bare anatase TiO2(101), ordered monolayer of the sulfonic acid C10H5F17O3S (R-SO3H → RSO3* + H*, R = 1H,1H,2H,2H-perfluorodecyl, H* on a surface anion), 3.45 molecules per nm², 2 per cell by optB88-vdW on rev-vdW-DF2 geometries (remark: not checked against measurements) → average reaction energy per adsorbate (uncoated surface and gas as reference, negative = favourable) -3.03 eV